First-principles data

Q: What does DFT (r2SCAN) give for the H interstitial near the amorphous Al₂O₃/bixbyite In₂O₃(001) interface (2.6 Å into the bixbyite In2O3 from interface 2, bonded to 1 O at charge +1, bonded to 1 In at charge -1) (remark: one site in one model; a metastable level in HSE06; the same calculation in HSE06 missed its lab check)?
A: The ε(0/-1) above E_V of bixbyite In₂O₃ is 1.53 eV.